Simulation summary

interstitial H near the HfO<sub>2</sub>/Ge(001) interface (7.0 Å into the Ge from interface 1, the upper (001) face of Ge against HfO2, bonded to 2 Ge at charge +1, bonded to 1 Ge at charge -1) was studied in r²SCAN (remark: one site in one model; one charge is only metastable; the same calculation in HSE06 missed its lab check), where its E<sub>t</sub> − E<sub>v</sub> (+1/0), Ge equals 0.27 eV. Within HISS, a Ge vacancy near the GeO<sub>2</sub>/Ge(001) interface (7.9 Å into the Ge from interface 1, at a site bonded to 4 Ge) (remark: one site in one model; one charge is only metastable; not converged with the cell's size; the same calculation in HSE06 missed its lab check) is found to have an E<sub>t</sub> − E<sub>v</sub> (+1/0), Ge of -0.12 eV. a normal Ge-Si bond close to the Ge(001)/SiO<sub>2</sub> interface (0.2 Å into the amorphous SiO2 from interface 2, at a site bonded to 2 Ge + 1 O + 1 Si) was studied in HSE (remark: one site in one model; one charge is only metastable; a lower state of another sort isn't counted; includes a wider rearrangement of the stack; the defect moves or rebonds away from this site; this method missed its lab check), where its E<sub>t</sub> − E<sub>v</sub> (+1/0), Ge equals -0.23 eV, its thermodynamic transition level (+1/0), energy below the conduction band minimum of Ge equals 0.90 eV, its thermodynamic charge-state transition energy (+1/0) measured from the valence band top of amorphous SiO<sub>2</sub> equals 3.53 eV and its E<sub>CBM</sub>(a-SiO<sub>2</sub>) − ε(+1/0) equals 3.94 eV. a Ge vacancy near the Al<sub>2</sub>O<sub>3</sub>/Ge(001) interface (3.3 Å into the Ge from interface 1, the upper (001) face of Ge against Al2O3, at a site bonded to 4 Ge) was studied in TASK (remark: one site in one model; the defect moves or rebonds away from this site; its rebonding leaves an atom further out short of a bond; not converged with the cell's size; a charge may be bound only by the small cell; the same calculation in HSE06 missed its lab check), where its E<sub>t</sub> − E<sub>v</sub> (-1/-2), Ge equals 0.25 eV.